aluminium nitride, native N interstitial, charge -3, atom: Al with 5 N at 1.85 to 2.05 Å, 2.0 Å from the defect by PBEsol ΔSCF on r²SCAN geometries (remark: such values missed their lab check, which had only other elements) -> core-level Al 2p binding-energy shift (relative to the perfect crystal) -1.88 eV
corundum (aluminum(III) oxide), interstitial H paired with a substitutional F impurity at the O site, charge 0, atom: Al with 1 H at 1.73 Å, 5 O at 1.85 to 2.11 Å and 1 F at 2.16 Å, 1.7 Å from the defect by PBEsol ΔSCF on r²SCAN geometries (remark: such values missed their lab check, which had only other elements) -> core-level Al 2p binding-energy shift (relative to the perfect crystal) 0.03 eV